Simulation summary

Task: estimate the hybrid DFT (HSE06) result for CsK<sub>2</sub>FeH<sub>6</sub> (cesium potassium iron hydride) (space group I4/mmm, no. 139).
Answer: calculated bandgap 3.08 eV

Q: What does hybrid DFT (HSE06) give for Be<sub>3</sub>RhN<sub>3</sub> (beryllium rhodium nitride) (space group P6<sub>3</sub>/mmc, no. 194)?
A: The calculated bandgap is 2.57 eV.

Task: estimate the hybrid DFT (HSE06) result for K<sub>2</sub>PtAs<sub>2</sub> (potassium platinum arsenide) (space group Cmcm, no. 63).
Answer: calculated bandgap 0.86 eV

Q: What does r2SCAN+U give for Li<sub>2</sub>CoInO<sub>4</sub> (lithium cobalt indium oxide) (space group P2/c, no. 13)?
A: The calculated bandgap is 3.07 eV.